First-principles data

formula; functional; formation energy from the elements [eV atom⁻¹]
MAX-phase Ti2GaN; PBEsol; -1.34